Calculated properties

## CrAl₁₂ [Im-3], (001) surface plane, 7.5 Å thick layer
LDA results
remark: doubtful: it includes the strain energy of another functional's geometry
γ_surf: 1.44 J m-2

## Ba3Au [R-3m], (11-20) surface, 9.2 Å film
HSE06 results
DOS within ~0.2 eV of E_F: 1.111 states/eV per atom

## Mo₂As₂P [Cm]
HISS results
volume per atom: 16.3 A^3/atom

## CaZnSbH [P3m1], neutral antimony vacancy, vs. pure elements, 36 atoms/cell
WC results
remark: doubtful: it includes the strain energy of another functional's geometry
formation energy: 2.54 eV

## Rh₅Pt₃ [P4/mmm], (110) surface plane, 5.7 Å thick layer
PBEsol results
γ_surf: 2.56 J m-2

## Mg₂Sc₂Ag₃ [R-3m]
rMS-RPBEl results
remark: doubtful: it includes the strain energy of another functional's geometry
formation energy: -0.23 eV per atom

## MnFeSi₂ [Fm-3m], manganese-site nickel, 1-in-8 replacement
HSE06 results
substitution energy E_sub: -3.13 eV

## ordered Cs₀.₅Rb₀.₅Li₂Sb [Pmm2], neutral rubidium vacancy, 32-atom simulation cell
HISS results
remark: doubtful: the k-mesh, or the interpolation on it, may be too coarse
theoretical widest gap in the density of states around E_F: 1.405 eV
M_tot per cell: 1 Bohr magnetons
maximum local spin moment: 0.080 Bohr magnetons

## SnGe₆SeS₄Te₂ [Imm2]
PET-OMat-S (machine-learned potential) results
formation energy: -0.17 eV per atom

## K2LaRuO6 [Fm-3m], neutral K vacancy, 30-atom cell
PBEsol+DMFT results
largest persistent d-electron local moment in the paramagnet: 0.429 Bohr magnetons
highest instantaneous on-site magnetic moment of the d electrons: 1.740 Bohr magnetons

## Ti₂Rh₃Cu, slab model of the (10-10) surface, slab thickness ca. 7 Å, Miller indices {211} in the underlying cubic lattice, Mn substitution at the outermost Cu positions
r²SCAN results
DOS within ~0.2 eV of E_F: 0.718 states/eV per atom
spin polarization near E_F: -10.35 %
maximum local spin moment: 4.309 Bohr magnetons

## Cd2HgTe3 [Cc], (010) surface, 20.7 Å film
HSE06 results
VBM depth below vacuum: 5.61 eV

## ordered ZnSn₀.₅Si₀.₅As₂ [I-4], zinc-site indium (site 1 of 2), 1-in-8 replacement
r²SCAN results
remark: doubtful
substitution energy E_sub: 1.03 eV

## double perovskite Ca₂FeOsO₆, (010) surface plane, 11.0 Å thick layer
HISS results
remark: doubtful: the run may have ended in a false, metastable or unconverged electronic or spin state
VBM depth below vacuum: 6.53 eV

## LaRhP [I4₁md], lanthanum-site barium, 1-in-10 replacement
HSE06 results
substitution energy E_sub: 1.85 eV

## Ti₃Pd₅ [P4/mmm], titanium-site zirconium (next to 9 Pd and 5 Ti), 1-in-12 replacement
PBEsol results
DOS within ~0.4 eV of E_F: 0.745 states/eV per atom